Task: estimate the r2SCAN meta-GGA result for an O atom (bonded to 2 Ga and 2 Zn; 3.49 Å from the defect) at an O vacancy (charge +2; the missing O was bonded to 1 Ga and 2 Zn; nearest metals Zn at 2.6 Å, Zn at 2.8 Å, Zn at 2.9 Å, Ga at 2.9 Å and Ga at 3.5 Å) in InGaZnO$_4$ with an amorphous structure (remark: not checked against measurements; a learned potential made the glass; without the cell's charged background, about 0.2 eV higher per unit of positive charge; with the core hole its sign may differ).
Answer: initial-state O 1s binding-energy shift (relative to its element's mean in the defect-free film) 0.93 eV and initial-state O 1s binding-energy shift (relative to the same atom without the defect) 0.32 eV